Simulation summary

| formula | space group | case | theory | remark | result |
|---|---|---|---|---|---|
| Mo2H | C2/m | on the lattice of V2H | PBEsol | - | N(E) within ~0.2 eV of EF 0.674 states/eV per atom; mean Fermi speed 5.381 10⁵ m/s; direction-averaged ωp 8.273 eV; ⟨ρλ⟩ (orientational average) 4.611 10⁻¹⁶ Ω m² |
| trigonal Y₂Pt₃PdSi₂ | P3m1 | in the Y₂Pt₃PdGa₂ lattice | TPSS | - | N(E) within ~0.2 eV of EF 0.448 states/eV per atom |
| cubic ZnLaScCd | F-43m | - | HSE03 | - | theoretical energy band gap 0.0 eV |
| Sc6Cu4AlIn | I4/mmm | - | PET-OMat-S (machine-learned potential) | - | lowest ω_opt(Γ) (< 0 if imaginary) 29.16 cm^-1 |
| Co4GeSi | P4/mmm | on the lattice of Pt4GeSi | LDA | - | magnetic moment per atom 0.5 Bohr magnetons per atom |
| Co2PdNi2 | C2/m | - | r2SCAN | - | longitudinal wave speed cL in a polycrystal 5.617 km/s; shear sound speed (polycrystalline) 2.893 km/s; Debye temperature from elastic wave velocities 425.6 K |
| LuCuSn | P63mc | - | BEEF-vdW | - | formation energy from the elements -0.5 eV/atom |
| rhombohedral BeZn₂S₃ | R3m | - | HSE06 | - | theoretical energy band gap 4.1 eV |
| hexagonal SnPbSe₂ | P6₃mc | - | BEEF-vdW | - | formation energy from the elements -0.4 eV/atom |
| hexagonal Sc₂AsTe | P6₃/mmc | (0001) plane strained biaxially by -3% | PBEsol | without LO-TO splitting | top zone-centre optical mode 280 cm^-1 |
| rhombohedral RbTlPb₂Cl₆ | R3 | - | LDA | - | average volume per atom 31 Å^3/atom |
| hexagonal ordered W₀.₂₅Mo₀.₇₅S₂ | P-6m2 | +2.25% shear deformation between [1-100] and [0001] | GFN1-xTB (tight binding) | doubtful: it relaxed to a cell whose proportions differ from the given one's by over 8% | lowest ω_opt(Γ) (< 0 if imaginary) 11.92 cm^-1 |